Simulation summary

crystal  symmetry  functional  field gradient Vzz (Mg) [×10²¹ V/m²]  field gradient's asymmetry (Mg)  quadrupole coupling size (Mg) [MHz]  highest NQR line (Mg) [MHz]
tetragonal Sr5Mg  P4/mmm  DFT (r2SCAN)  0.20  0.00  0.948  0.284